{"formula": "monoclinic HfO2", "sg": "P21/c", "case": "N on O's site, on the O site with 3 Hf neighbours at a mean 2.08 Å, net spin 0 μB at charge +3 and 1 μB at charge +2, in a metastable form at charge +2", "xc": "HISS", "remark": "one charge is never the lowest (negative U)", "generalized coordinate change ΔQ, charge states +3/+2 [amu^½ Å]": 5.55, "maximum atomic displacement between charge states +3 and +2 [Å]": 0.85}